Simulation summary

LiH2N (#70) by SCAN (remark: doubtful: it includes the strain energy of another functional's geometry) → structural energy difference relative to the I-4 form 1.67 meV/atom
stannite copper zinc tin sulfide by PBE → structural energy difference relative to the I-4 form 2.86 meV/atom
ZnGa2S4 (P-42m) by PET-OMAD-S+D3(BJ) (machine-learned potential) → structural energy difference relative to the I-4 form 4.22 meV/atom
defect stannite ZnIn2Se4 (I-42m) by PBE+D4 → structural energy difference relative to the I-4 form 3.28 meV/atom
silver zinc tin sulfide (#121) by PET-MAD-S 1.6 (machine-learned potential) → structural energy difference relative to the I-4 form 16.65 meV/atom